Relaxed structures from a DFT study of a Si vacancy near the interface of nitrided SiO2 on Si(110)

They can include metastable forms and reference structures, such as a clean host or a free molecule. Learned potentials proposed many of the starting structures, and made any amorphous part.

A periodic cell (H4N8O68Si154, charge -1, net moment 1 μB), relaxed in r2SCAN:
234
Lattice="10.8886 0 0 0 11.5491 0 -0.726 -0.4287 31.4864" pbc="T T T"
Si 1.32 7.769 0.537
Si 2.535 5.643 0.689
Si 7.741 1.757 0.864
Si 6.676 7.474 0.94
Si 2.815 9.521 0.877
Si 6.537 11.317 0.929
Si 7.967 5.496 0.955
Si 7.962 9.436 1.044
Si 1.254 11.341 0.984
Si 2.364 1.881 1.073
Si 1.085 3.848 1.088
Si 6.499 3.687 1.168
Si 10.783 7.595 2.616
Si 9.318 1.757 2.702
Si 3.826 5.692 2.747
Si 9.352 5.692 2.834
Si 10.609 3.728 2.932
Si 5.303 7.516 2.864
Si 3.96 9.452 2.898
Si 9.36 9.473 2.916
Si 5.223 11.403 2.88
Si 10.735 11.395 2.886
Si 3.794 1.75 2.954
Si 5.105 3.717 2.99
Si 7.979 1.777 4.686
Si 2.49 5.643 4.705
Si 1.137 7.56 4.671
Si 1.148 3.696 4.798
Si 6.61 3.716 4.794
Si 7.981 5.653 4.772
Si 6.612 7.548 4.809
Si 2.516 9.461 4.763
Si 7.98 9.467 4.824
Si 1.152 11.39 4.834
Si 6.626 11.405 4.772
Si 2.494 1.763 4.88
Si 9.321 1.773 6.652
Si 5.254 3.704 6.719
Si 10.69 3.696 6.714
Si 3.866 5.621 6.654
Si 9.33 5.622 6.705
Si 5.231 7.544 6.71
Si 10.688 7.548 6.653
Si 3.872 9.469 6.697
Si 5.252 11.387 6.707
Si 10.673 11.388 6.739
Si 3.896 1.769 6.758
Si 9.318 9.463 6.754
Si 7.957 1.76 8.591
Si 1.169 3.683 8.624
Si 6.607 3.695 8.635
Si 2.525 5.614 8.607
Si 7.968 5.621 8.636
Si 1.158 7.536 8.604
Si 6.59 7.533 8.639
Si 2.516 9.466 8.628
Si 6.6 11.379 8.648
Si 2.537 1.756 8.682
Si 7.957 9.453 8.676
Si 1.152 11.391 8.658
Si 9.309 1.761 10.527
Si -0.208 3.678 10.521
Si 3.902 1.747 10.609
Si 5.247 3.689 10.552
Si 3.875 5.602 10.553
Si 9.325 5.612 10.568
Si -0.192 7.533 10.564
Si 5.237 7.527 10.561
Si 9.321 9.443 10.604
Si 3.878 9.453 10.557
Si -0.218 11.382 10.577
Si 5.265 11.36 10.603
Si 1.141 3.676 12.431
Si 2.52 1.75 12.521
Si 7.936 1.764 12.453
Si 6.572 3.705 12.488
Si 2.519 5.591 12.489
Si 7.969 5.621 12.508
Si 1.173 7.515 12.502
Si 6.572 7.516 12.503
Si 2.523 9.458 12.485
Si 6.654 11.348 12.538
Si 1.158 11.377 12.489
Si 8.014 9.389 12.577
Si -0.23 3.651 14.331
Si 9.304 1.724 14.357
Si 5.128 3.741 14.357
Si 9.359 5.612 14.434
Si 5.136 7.474 14.386
Si 3.92 9.489 14.386
Si -0.227 11.348 14.395
Si 5.302 -0.168 14.478
Si 3.897 1.73 14.454
Si 9.441 9.35 14.508
Si 3.626 5.584 14.571
Si 0.021 7.416 14.574
Si 1.378 3.881 15.986
Si 6.566 3.683 16.184
Si 6.587 7.591 16.234
Si 1.083 -0.184 16.334
Si 2.384 1.785 16.276
Si 7.95 1.792 16.278
Si 7.884 5.641 16.311
Si 2.575 9.522 16.299
Si 8.047 9.454 16.424
Si 6.65 -0.18 16.465
Si 1.714 7.322 16.498
O 3.866 4.696 17.748
Si -0.036 3.901 17.848
Si 5.09 3.625 17.982
Si 9.47 5.777 18.012
Si 9.424 1.994 18.085
Si 0.064 7.578 18.094
Si 5.159 7.676 18.055
Si 3.712 1.701 18.188
Si 3.375 6.197 18.223
Si 5.154 -0.054 18.348
Si -0.268 -0.014 18.295
Si 9.481 9.421 18.348
Si 3.827 9.533 18.27
O 0.945 4.096 19.177
O 6.103 4.091 19.207
H 8.63 2.184 19.339
O 6.046 7.569 19.442
O 2.708 9.1 19.445
O 0.67 0.272 19.627
O 9.117 5.965 19.648
N 0.668 7.193 19.747
O 8.666 9.053 19.745
O 5.68 0.516 19.869
N 3.151 1.372 19.877
Si 1.815 8.233 20.508
Si 1.639 1.097 20.614
Si 3.428 5.886 20.709
Si 10.308 6.409 20.692
Si 4.604 1.341 20.812
Si 1.063 4.016 20.785
Si 5.891 4.11 20.821
Si 5.956 7.202 21.004
O 4.875 2.906 21.128
O 2.543 4.589 21.149
O 0.935 2.456 21.188
N 5.149 5.655 21.2
Si 8.561 8.495 21.264
O 1.055 9.352 21.406
N -0.182 4.955 21.545
O 7.457 7.339 21.521
O 7.264 3.627 21.58
N 2.84 7.295 21.568
O 9.857 7.615 21.693
O 5.195 8.373 21.844
O 1.915 0.231 21.947
O 8.199 0.966 22.233
O 8.279 9.804 22.152
O 4.651 0.686 22.289
Si 1.717 10.305 22.526
Si 7.761 2.498 22.669
Si 3.831 8.201 22.69
O 3.126 9.632 22.963
Si 10.014 4.552 23.079
Si 8.044 11.098 23.065
O 9.144 3.164 23.224
O 8.995 5.706 23.592
Si 5.508 0.815 23.655
O 6.46 2.178 23.654
O 6.554 11.118 23.719
O 0.759 10.401 23.792
O 0.446 4.482 24.034
O 4.215 7.618 24.166
O 9.102 10.963 24.274
O 6.717 6.834 24.461
O 4.425 0.719 24.875
Si 8.129 6.146 24.89
Si -0.345 10.641 24.909
Si 5.294 7.006 25.214
Si 0.878 5.192 25.412
O 0.731 6.829 25.388
H 7.839 4.981 25.736
O 4.75 5.564 25.652
O 8.983 7.261 25.692
O 0.044 0.406 25.776
O 2.345 4.647 25.839
O -0.324 9.311 25.846
Si -0.434 7.721 26.146
Si 4.134 -0.036 26.281
O 4.966 10.151 26.28
O -0.276 4.748 26.465
Si 3.792 4.715 26.602
O 5.527 7.762 26.646
O 2.609 11.086 26.705
O 4.631 3.336 26.827
Si -0.447 0.801 27.26
O 8.954 0.157 27.398
Si 5.604 9.187 27.397
O 4.715 0.852 27.491
O -0.466 2.381 27.507
O 7.13 9.672 27.637
O -0.302 7.461 27.741
Si -0.211 3.935 27.842
Si 4.837 2.333 28.088
O 3.548 5.347 28.081
Si 1.893 10.741 28.137
O 0.61 0.151 28.313
O 1.471 9.196 28.38
Si 8.181 10.659 28.356
O 1.244 4.174 28.481
O 4.786 9.206 28.829
O 9.58 4.535 28.869
O 6.196 2.311 28.97
Si 0.674 7.887 28.954
O 9.319 9.731 29.028
O 3.63 2.725 29.071
Si 2.3 5.225 29.12
O 1.742 6.723 29.242
O 2.962 11.043 29.333
O 7.401 -0.007 29.462
O 8.595 2.371 29.795
Si 7.236 1.527 29.974
Si 3.989 9.982 30.033
Si 9.123 3.827 30.249
H 2.729 0.976 30.519
N -0.12 8.027 30.493
Si 3.429 3.112 30.629
Si 9.658 9.341 30.556
N 2.634 4.653 30.705
O 8.065 4.775 31.02
O 3.104 9.037 31.022
O 4.976 10.841 30.976
N 2.638 1.731 31.194
O -0.494 3.512 31.171
H 5.076 7.083 31.218
O 8.269 8.931 31.25
O -0.573 10.66 31.248
O 4.876 3.367 31.283

A periodic cell (H4N8O68Si154, charge -2), relaxed in r2SCAN:
234
Lattice="10.8886 0 0 0 11.5491 0 -0.726 -0.4287 31.4864" pbc="T T T"
Si 1.318 7.775 0.539
Si 2.533 5.647 0.692
Si 7.737 1.763 0.868
Si 6.674 7.483 0.94
Si 2.812 9.529 0.879
Si 6.531 11.324 0.928
Si 7.965 5.503 0.952
Si 7.961 9.445 1.042
Si 1.249 11.348 0.988
Si 2.358 1.888 1.079
Si 1.08 3.856 1.092
Si 6.495 3.695 1.168
Si 10.779 7.607 2.615
Si 9.313 1.77 2.708
Si 3.821 5.704 2.752
Si 9.346 5.705 2.833
Si 10.605 3.742 2.937
Si 5.299 7.529 2.863
Si 3.954 9.465 2.9
Si 9.354 9.487 2.915
Si 5.218 11.416 2.88
Si 10.73 11.408 2.889
Si 3.788 1.764 2.958
Si 5.102 3.73 2.992
Si 7.972 1.796 4.693
Si 2.485 5.66 4.712
Si 1.13 7.577 4.671
Si 1.141 3.714 4.806
Si 6.602 3.734 4.8
Si 7.973 5.67 4.773
Si 6.604 7.566 4.81
Si 2.509 9.478 4.766
Si 7.973 9.485 4.824
Si 1.145 11.409 4.84
Si 6.618 11.424 4.774
Si 2.488 1.781 4.885
Si 9.312 1.797 6.663
Si 5.247 3.728 6.728
Si 10.684 3.719 6.726
Si 3.857 5.644 6.667
Si 9.32 5.643 6.708
Si 5.224 7.567 6.713
Si 10.678 7.569 6.65
Si 3.863 9.493 6.702
Si 5.245 11.412 6.711
Si 10.665 11.41 6.744
Si 3.889 1.794 6.766
Si 9.308 9.485 6.755
Si 7.95 1.791 8.606
Si 1.159 3.711 8.641
Si 6.596 3.722 8.649
Si 2.516 5.642 8.624
Si 7.961 5.645 8.641
Si 1.144 7.562 8.602
Si 6.583 7.558 8.642
Si 2.501 9.493 8.631
Si 2.529 1.785 8.689
Si 7.947 9.483 8.677
Si 1.142 11.424 8.664
Si 6.59 11.409 8.653
Si -0.223 -0.122 10.586
Si 3.886 1.777 10.621
Si 9.293 1.805 10.551
Si -0.206 3.713 10.552
Si 5.23 3.718 10.567
Si 3.859 5.632 10.579
Si 9.316 5.638 10.574
Si -0.21 7.568 10.555
Si 5.228 7.555 10.562
Si 3.864 9.479 10.557
Si 9.319 9.49 10.597
Si 5.245 11.388 10.602
Si 6.628 -0.165 12.537
Si 1.154 -0.139 12.498
Si 2.509 1.789 12.54
Si 7.897 1.801 12.472
Si 1.134 3.716 12.481
Si 6.519 3.75 12.526
Si 2.513 5.644 12.53
Si 7.952 5.64 12.509
Si 1.149 7.551 12.487
Si 6.603 7.565 12.475
Si 2.512 9.487 12.486
Si 8.016 9.441 12.566
Si 5.192 7.565 14.346
Si -0.231 -0.196 14.405
Si 9.289 1.726 14.356
Si -0.251 3.644 14.375
Si 5.056 3.849 14.407
Si 9.352 5.617 14.418
Si 3.919 9.541 14.384
Si 5.272 -0.103 14.479
Si 3.861 1.805 14.49
Si 9.443 9.354 14.488
Si 3.613 5.803 14.629
Si 0.014 7.417 14.555
Si 1.294 3.909 16.075
Si 6.571 3.695 16.173
Si 6.603 7.608 16.225
Si 1.105 -0.22 16.335
Si 2.318 1.806 16.297
Si 7.935 1.784 16.273
Si 7.889 5.651 16.299
Si 2.561 9.441 16.287
Si 1.843 7.147 16.418
Si 8.065 9.46 16.413
Si 6.64 -0.184 16.452
O 3.901 4.65 17.776
Si -0.132 3.79 17.893
Si 5.123 3.586 17.984
Si 9.467 5.726 18.013
Si 0.135 7.476 18.018
Si 9.347 1.901 18.14
Si 5.181 7.642 18.059
Si 3.706 1.679 18.171
Si 3.402 6.158 18.221
Si 3.832 9.49 18.247
Si -0.26 -0.064 18.284
Si 5.138 -0.085 18.33
Si 9.541 9.349 18.309
O 0.907 4.022 19.186
O 6.143 4.045 19.212
H 8.491 1.968 19.366
O 6.088 7.558 19.441
O 2.721 9.079 19.442
O 0.666 0.266 19.623
O 9.117 5.958 19.649
N 0.691 7.15 19.72
O 8.723 8.991 19.714
O 5.673 0.488 19.855
N 3.152 1.365 19.873
Si 1.828 8.196 20.485
Si 1.644 1.078 20.608
Si 3.449 5.859 20.684
Si 10.329 6.383 20.671
Si 4.607 1.324 20.796
Si 1.071 3.981 20.785
Si 5.913 4.087 20.819
Si 5.982 7.179 20.998
O 4.898 2.882 21.135
O 2.553 4.566 21.131
O 0.955 2.429 21.228
N 5.175 5.63 21.199
Si 8.595 8.463 21.237
O 1.064 9.31 21.395
N -0.171 4.931 21.544
O 7.478 7.326 21.532
O 7.284 3.611 21.591
N 2.853 7.264 21.558
O 9.886 7.583 21.688
O 5.212 8.343 21.845
O 1.926 0.194 21.933
O 8.314 9.789 22.111
O 8.222 0.947 22.226
O 4.658 0.666 22.278
Si 1.726 10.269 22.506
Si 7.781 2.476 22.666
Si 3.839 8.171 22.673
O 3.133 9.6 22.958
Si 8.06 11.069 23.035
Si 10.024 4.534 23.07
O 9.16 3.143 23.235
Si 5.524 0.787 23.633
O 9.004 5.684 23.595
O 6.481 2.145 23.654
O 6.567 11.085 23.689
O 0.769 10.374 23.779
O 0.453 4.469 24.037
O 4.22 7.597 24.163
O 9.105 10.927 24.259
O 6.725 6.819 24.465
O 4.447 0.699 24.865
Si 8.138 6.132 24.886
Si -0.337 10.621 24.888
Si 5.3 6.996 25.209
Si 0.882 5.184 25.408
O 0.74 6.821 25.392
H 7.848 4.975 25.744
O 4.758 5.555 25.661
O 8.99 7.253 25.686
O 0.04 0.393 25.756
O 2.348 4.638 25.843
O -0.313 9.303 25.845
Si -0.429 7.714 26.141
Si 4.144 -0.045 26.27
O 4.975 10.141 26.283
O -0.272 4.744 26.465
Si 3.794 4.709 26.604
O 5.532 7.753 26.645
O 2.616 11.077 26.693
O 4.631 3.329 26.83
Si -0.446 0.79 27.241
O 8.953 0.152 27.39
Si 5.607 9.176 27.398
O 4.715 0.845 27.485
O -0.463 2.371 27.496
O 7.132 9.663 27.645
O -0.305 7.459 27.74
Si -0.211 3.925 27.838
Si 4.835 2.323 28.088
O 3.546 5.339 28.084
Si 1.898 10.733 28.123
O 0.612 0.141 28.293
O 1.477 9.189 28.372
Si 8.184 10.656 28.354
O 1.243 4.162 28.484
O 4.786 9.2 28.83
O 9.579 4.526 28.863
O 6.195 2.303 28.97
Si 0.673 7.885 28.951
O 9.326 9.734 29.025
O 3.629 2.716 29.073
Si 2.295 5.218 29.121
O 1.735 6.716 29.238
O 2.962 11.041 29.322
O 7.407 -0.008 29.461
O 8.594 2.37 29.796
Si 7.235 1.524 29.978
Si 3.988 9.982 30.03
Si 9.121 3.827 30.248
H 2.718 0.977 30.521
N -0.119 8.032 30.49
Si 3.427 3.11 30.63
Si 9.66 9.346 30.555
N 2.631 4.652 30.705
O 8.061 4.779 31.014
O 3.099 9.043 31.02
O 4.975 10.846 30.969
N 2.633 1.731 31.196
O -0.497 3.518 31.171
H 5.078 7.094 31.213
O 8.268 8.939 31.244
O -0.573 10.665 31.246
O 4.875 3.367 31.28

A periodic cell (H4N8O68Si154, charge +1, net moment 1 μB), relaxed in r2SCAN:
234
Lattice="10.8886 0 0 0 11.5491 0 -0.726 -0.4287 31.4864" pbc="T T T"
Si 1.334 7.773 0.555
Si 2.55 5.649 0.695
Si 7.752 1.773 0.875
Si 6.688 7.492 0.933
Si 2.82 9.531 0.896
Si 6.546 11.336 0.933
Si 7.978 5.514 0.952
Si 7.97 9.454 1.041
Si 1.267 11.353 0.985
Si 2.377 1.89 1.073
Si 1.101 3.858 1.089
Si 6.515 3.705 1.169
Si 10.796 7.614 2.62
Si 9.337 1.778 2.703
Si 3.844 5.713 2.751
Si 9.37 5.712 2.828
Si 10.626 3.749 2.934
Si 5.319 7.537 2.857
Si 3.978 9.473 2.907
Si 9.375 9.495 2.909
Si 5.236 11.427 2.885
Si 10.748 11.417 2.883
Si 3.81 1.773 2.952
Si 5.119 3.739 2.99
Si 7.997 1.807 4.683
Si 2.508 5.671 4.71
Si 1.157 7.588 4.668
Si 1.169 3.726 4.797
Si 6.633 3.745 4.785
Si 8 5.68 4.761
Si 6.634 7.575 4.795
Si 2.533 9.489 4.765
Si 7.997 9.495 4.813
Si 1.172 11.419 4.826
Si 6.648 11.435 4.767
Si 2.511 1.792 4.876
Si 9.342 1.811 6.647
Si 10.707 7.583 6.643
Si 3.925 1.807 6.745
Si 5.278 3.74 6.708
Si 10.708 3.733 6.71
Si 3.893 5.655 6.657
Si 9.351 5.657 6.692
Si 5.255 7.578 6.693
Si 3.903 9.504 6.69
Si 9.34 9.498 6.737
Si 5.278 11.424 6.7
Si 10.691 11.424 6.725
Si 1.19 -0.115 8.627
Si 7.985 1.807 8.59
Si 1.198 3.726 8.615
Si 6.63 3.738 8.625
Si 2.551 5.655 8.615
Si 7.992 5.662 8.621
Si 1.188 7.577 8.586
Si 6.615 7.574 8.617
Si 2.543 9.507 8.614
Si 6.629 11.423 8.64
Si 2.562 1.802 8.661
Si 7.983 9.495 8.656
Si -0.166 -0.116 10.542
Si 9.362 1.804 10.514
Si -0.163 3.731 10.521
Si 5.263 3.736 10.537
Si 9.366 5.658 10.541
Si -0.156 7.578 10.54
Si 5.252 7.581 10.53
Si 3.894 9.505 10.548
Si 5.276 -0.136 10.583
Si 3.92 1.797 10.589
Si 3.895 5.653 10.576
Si 9.374 9.504 10.562
Si 7.976 1.794 12.422
Si 1.186 3.726 12.445
Si 6.643 3.728 12.428
Si 6.657 7.605 12.408
Si 1.178 -0.114 12.473
Si 6.656 -0.144 12.514
Si 2.552 1.795 12.51
Si 2.55 5.658 12.544
Si 7.994 5.67 12.46
Si 1.195 7.576 12.49
Si 2.545 9.514 12.485
Si 8.048 9.486 12.504
Si -0.263 3.707 14.284
Si 5.274 3.717 14.324
Si 5.33 7.636 14.325
Si -0.226 -0.122 14.363
Si 3.925 1.782 14.44
Si 9.271 1.776 14.375
Si 4.006 5.681 14.44
Si 9.331 5.659 14.408
Si 3.935 9.543 14.395
Si 9.417 9.451 14.447
Si 5.322 -0.122 14.479
Si -0.075 7.508 14.483
Si 1.144 3.684 16.098
Si 6.692 7.663 16.246
Si 1.06 -0.131 16.305
Si 2.432 1.775 16.284
Si 7.919 1.826 16.324
Si 6.535 3.724 16.267
Si 7.892 5.659 16.302
Si 1.485 7.476 16.346
Si 2.532 9.587 16.289
Si 8.107 9.522 16.407
Si 6.639 -0.162 16.486
Si 3.439 6.086 16.706
O 3.716 4.816 17.778
Si 4.977 7.588 17.795
Si 4.953 3.729 18.019
Si -0.151 3.8 17.979
Si 9.455 5.729 18.017
Si 0.062 7.507 18.147
Si 3.686 1.719 18.239
Si 9.328 1.906 18.184
Si -0.265 -0.043 18.284
Si 9.524 9.403 18.319
Si 3.765 9.477 18.279
Si 5.118 -0.076 18.363
O 0.914 4.031 19.242
O 5.95 4.157 19.286
O 5.368 7.067 19.327
H 8.508 2.016 19.427
O 2.796 8.886 19.529
O 0.671 0.208 19.62
O 9.082 5.904 19.642
O 8.619 9.095 19.672
N 0.684 7.068 19.798
O 5.636 0.451 19.899
N 3.114 1.345 19.912
Si 1.601 1.038 20.631
Si 1.819 8.097 20.564
Si 10.242 6.344 20.71
Si 0.948 3.925 20.841
Si 4.559 1.25 20.86
Si 5.863 3.986 20.891
Si 5.754 7.106 20.88
O 7.302 7.307 21.121
Si 8.439 8.464 21.15
O 0.85 2.369 21.227
O 4.828 2.818 21.205
O 2.472 4.454 21.263
N 5.105 5.518 21.446
O 1.08 9.236 21.442
Si 3.432 5.664 21.502
O 7.259 3.501 21.567
N -0.252 4.9 21.582
O 9.705 7.567 21.639
O 5.116 8.325 21.748
N 2.801 7.184 21.775
O 1.877 0.16 21.946
O 8.104 9.697 22.114
O 4.616 0.586 22.323
O 8.188 0.864 22.263
Si 1.691 10.247 22.55
Si 7.753 2.392 22.698
Si 3.868 8.238 22.77
O 3.134 9.639 22.98
Si 9.969 4.492 23.139
Si 7.993 10.984 23.075
O 9.118 3.093 23.254
O 8.947 5.647 23.619
Si 5.477 0.739 23.692
O 6.434 2.1 23.656
O 0.738 10.329 23.805
O 6.517 11.04 23.753
O 0.437 4.455 24.038
O 4.292 7.657 24.204
O 9.08 10.791 24.24
O 6.736 6.818 24.495
O 4.395 0.673 24.898
Si 8.132 6.113 24.95
Si -0.369 10.574 24.928
Si 5.332 6.997 25.281
Si 0.881 5.157 25.431
O 0.748 6.795 25.395
O 4.727 5.56 25.637
O -0.015 0.374 25.746
O 9.009 7.227 25.709
O 2.356 4.603 25.814
H 7.828 4.958 25.802
O -0.303 9.269 25.885
Si -0.41 7.68 26.182
Si 4.119 -0.069 26.32
O 4.957 10.118 26.313
O -0.283 4.719 26.462
Si 3.793 4.691 26.609
O 5.552 7.738 26.705
O 2.592 11.057 26.714
O 4.651 3.326 26.825
Si -0.464 0.782 27.25
O 8.935 0.148 27.397
Si 5.61 9.178 27.445
O 4.706 0.84 27.504
O -0.459 2.363 27.489
O 7.134 9.664 27.662
O -0.284 7.41 27.768
Si -0.21 3.913 27.851
Si 4.85 2.323 28.097
O 3.539 5.343 28.068
Si 1.879 10.72 28.153
O 0.594 0.13 28.294
O 1.465 9.176 28.391
Si 8.188 10.651 28.379
O 1.25 4.169 28.473
O 9.582 4.522 28.866
O 4.789 9.203 28.865
O 6.213 2.294 28.967
Si 0.683 7.868 28.982
O 9.339 9.724 29.028
O 3.645 2.735 29.072
Si 2.304 5.215 29.129
O 1.758 6.714 29.268
O 2.95 11.035 29.341
O 7.419 -0.016 29.491
O 8.611 2.367 29.805
Si 7.251 1.524 29.987
Si 3.986 9.991 30.058
Si 9.13 3.828 30.256
H 2.745 0.975 30.524
N -0.113 8.023 30.513
Si 3.448 3.112 30.635
Si 9.673 9.345 30.563
N 2.645 4.648 30.71
O 8.072 4.783 31.017
O 3.109 9.042 31.044
O 4.97 10.866 30.988
N 2.658 1.731 31.197
O -0.482 3.529 31.175
H 5.085 7.099 31.212
O 8.278 8.949 31.249
O -0.553 10.666 31.244
O 4.897 3.371 31.281

A periodic cell (H4N8O68Si154), relaxed in r2SCAN:
234
Lattice="10.8886 0 0 0 11.5491 0 -0.726 -0.4287 31.4864" pbc="T T T"
Si 1.334 7.776 0.559
Si 2.551 5.652 0.698
Si 7.751 1.776 0.879
Si 6.692 7.497 0.937
Si 2.82 9.534 0.9
Si 6.543 11.339 0.935
Si 7.982 5.518 0.955
Si 7.972 9.46 1.046
Si 1.268 11.356 0.99
Si 2.38 1.893 1.08
Si 1.102 3.86 1.095
Si 6.516 3.71 1.172
Si 10.797 7.622 2.624
Si 9.337 1.786 2.708
Si 3.845 5.72 2.753
Si 9.371 5.719 2.832
Si 10.628 3.757 2.94
Si 5.321 7.545 2.861
Si 3.978 9.481 2.911
Si 9.375 9.504 2.914
Si 5.237 11.434 2.888
Si 10.749 11.425 2.888
Si 3.812 1.781 2.959
Si 5.122 3.747 2.993
Si 8 1.817 4.691
Si 2.51 5.682 4.713
Si 1.158 7.599 4.673
Si 1.168 3.736 4.806
Si 6.634 3.756 4.791
Si 8.002 5.691 4.768
Si 6.635 7.586 4.801
Si 2.535 9.5 4.771
Si 7.998 9.506 4.819
Si 1.173 11.431 4.832
Si 6.648 11.446 4.773
Si 2.513 1.804 4.883
Si 10.709 7.598 6.65
Si 9.344 1.825 6.657
Si 10.711 3.748 6.723
Si 5.28 3.755 6.715
Si 3.893 5.67 6.66
Si 9.352 5.671 6.701
Si 5.257 7.592 6.7
Si 3.903 9.519 6.697
Si 9.341 9.513 6.744
Si 5.279 11.439 6.708
Si 10.694 11.438 6.733
Si 3.924 1.821 6.755
Si 1.191 -0.097 8.637
Si 6.629 -0.106 8.649
Si 7.986 1.825 8.6
Si 1.198 3.745 8.632
Si 6.629 3.755 8.633
Si 2.553 5.673 8.616
Si 7.993 5.679 8.63
Si 1.19 7.597 8.592
Si 6.617 7.592 8.625
Si 2.549 9.527 8.625
Si 2.562 1.82 8.672
Si 7.983 9.514 8.663
Si 9.362 1.828 10.525
Si -0.161 3.751 10.544
Si 5.264 3.755 10.547
Si -0.157 7.601 10.545
Si 5.257 7.601 10.541
Si -0.167 -0.095 10.552
Si 5.283 -0.105 10.597
Si 3.915 1.819 10.603
Si 3.896 5.675 10.573
Si 9.366 5.678 10.55
Si 3.902 9.529 10.56
Si 9.372 9.525 10.569
Si 6.644 3.753 12.44
Si 6.655 7.624 12.428
Si 1.175 -0.096 12.487
Si 6.668 -0.099 12.528
Si 2.55 1.818 12.529
Si 8.007 1.839 12.454
Si 1.183 3.75 12.474
Si 2.551 5.674 12.533
Si 7.999 5.689 12.472
Si 1.19 7.596 12.493
Si 2.544 9.534 12.491
Si 8.033 9.518 12.505
Si 5.258 3.749 14.324
Si 5.313 7.643 14.333
Si -0.237 -0.099 14.376
Si 9.331 1.845 14.401
Si -0.159 3.772 14.397
Si 3.977 5.715 14.44
Si 9.346 5.676 14.414
Si 3.938 9.563 14.397
Si 5.32 -0.098 14.482
Si 3.92 1.806 14.464
Si -0.108 7.556 14.473
Si 9.382 9.479 14.45
Si 1.389 3.96 16.163
Si 1.079 -0.069 16.296
Si 7.933 1.826 16.316
Si 2.405 1.862 16.296
Si 6.553 3.723 16.252
Si 7.885 5.672 16.293
Si 1.478 7.54 16.286
Si 6.61 7.633 16.29
Si 2.52 9.636 16.278
Si 8.059 9.493 16.411
Si 6.643 -0.16 16.483
Si 3.136 5.814 16.64
Si 4.791 7.424 17.742
O 3.774 4.76 17.848
Si -0.09 3.808 17.916
Si 5.005 3.68 18.027
Si 9.474 5.713 17.982
Si 0.056 7.515 18.106
Si 3.709 1.678 18.219
Si 9.368 1.936 18.152
Si 3.761 9.418 18.247
Si -0.262 -0.034 18.258
Si 9.524 9.41 18.292
Si 5.115 -0.134 18.353
O 0.904 4.031 19.246
O 6.014 4.11 19.29
O 5.25 7.019 19.314
H 8.572 2.079 19.41
O 2.779 8.913 19.536
O 0.665 0.193 19.61
O 9.1 5.862 19.614
O 8.643 9.14 19.671
N 0.679 7.064 19.773
O 5.632 0.399 19.897
N 3.12 1.329 19.905
Si 1.814 8.085 20.545
Si 1.605 1.019 20.612
Si 10.244 6.324 20.68
Si 4.566 1.221 20.845
Si 0.947 3.905 20.834
Si 5.731 7.078 20.83
Si 5.885 3.959 20.889
O 7.287 7.301 21.008
Si 8.428 8.45 21.11
O 0.855 2.349 21.224
O 4.854 2.784 21.2
O 2.473 4.427 21.267
N 5.114 5.485 21.439
Si 3.441 5.638 21.468
O 1.068 9.196 21.462
O 7.275 3.488 21.59
N -0.247 4.891 21.581
O 9.677 7.536 21.612
N 2.809 7.16 21.75
O 5.136 8.287 21.749
O 1.876 0.134 21.93
O 8.076 9.653 22.116
O 4.624 0.567 22.32
O 8.192 0.839 22.262
Si 1.7 10.224 22.538
Si 7.767 2.37 22.702
Si 3.872 8.208 22.746
O 3.146 9.614 22.96
Si 9.973 4.478 23.128
Si 7.99 10.952 23.061
O 9.134 3.069 23.261
O 8.945 5.625 23.619
Si 5.486 0.722 23.683
O 6.45 2.077 23.666
O 0.774 10.319 23.818
O 6.523 11.02 23.76
O 0.435 4.446 24.043
O 4.285 7.64 24.197
O 9.094 10.759 24.215
O 6.737 6.812 24.495
O 4.403 0.666 24.895
Si 8.132 6.102 24.944
Si -0.358 10.56 24.913
Si 5.329 6.991 25.271
Si 0.88 5.151 25.428
O 0.751 6.788 25.4
O 4.734 5.553 25.644
O -0.025 0.365 25.738
O 9.011 7.217 25.703
O 2.355 4.599 25.817
H 7.825 4.955 25.807
O -0.301 9.263 25.885
Si -0.412 7.674 26.178
Si 4.121 -0.073 26.314
O 4.957 10.114 26.315
O -0.28 4.715 26.468
Si 3.793 4.688 26.608
O 5.548 7.734 26.699
O 2.594 11.054 26.711
O 4.648 3.32 26.828
Si -0.469 0.772 27.241
O 8.929 0.144 27.397
Si 5.607 9.17 27.444
O 4.703 0.835 27.505
O -0.46 2.354 27.487
O 7.131 9.656 27.67
O -0.292 7.411 27.768
Si -0.208 3.903 27.851
Si 4.848 2.317 28.097
O 3.537 5.337 28.07
Si 1.879 10.714 28.147
O 0.59 0.12 28.285
O 1.468 9.169 28.388
Si 8.185 10.647 28.381
O 1.251 4.154 28.477
O 9.585 4.514 28.867
O 4.785 9.197 28.864
O 6.213 2.289 28.966
Si 0.678 7.865 28.98
O 9.339 9.725 29.03
O 3.646 2.73 29.076
Si 2.301 5.208 29.129
O 1.749 6.705 29.262
O 2.947 11.031 29.339
O 7.418 -0.018 29.493
O 8.609 2.365 29.808
Si 7.248 1.522 29.991
Si 3.984 9.988 30.057
Si 9.132 3.824 30.26
H 2.743 0.977 30.528
N -0.112 8.025 30.513
Si 3.449 3.112 30.638
Si 9.676 9.348 30.565
N 2.645 4.648 30.711
O 8.076 4.783 31.019
O 3.106 9.041 31.044
O 4.968 10.864 30.986
N 2.66 1.732 31.202
O -0.481 3.523 31.178
H 5.094 7.107 31.213
O -0.549 10.669 31.244
O 4.899 3.375 31.281
O 8.28 8.954 31.252
